Calculated properties

BLYP gives Zr2Te (P63/mmc) (on the lattice of Ti2Te) a calculated band-gap energy of 0.00 eV.